DFT results

According to r²SCAN+D3(BJ), In5BiSe9 in Cm has a mean distance from the Se site to its first shell of neighbours of 2.835 Å.
At the r2SCAN meta-GGA level, Zr5Tl in Cmmm, orthorhombic (biaxial ε∥ = +2.4%, (010) plane) shows a density of states within about 0.2 eV of the Fermi level of 1.145 states/eV per atom, an energy relative to the unstrained cell of 6.453 meV/atom and a mean in-plane stress, positive in tension of 1.744 GPa.
According to r2SCAN meta-GGA, TiZnAl in P6_3/mmc, hexagonal (under uniaxial strain of +1% in the [1-100] direction) has a mean transverse strain of -0.233 %.
According to DFT (PBEsol), GdCoGe3 in I4mm, tetragonal has a magnetic moment of 1.37 μB per atom.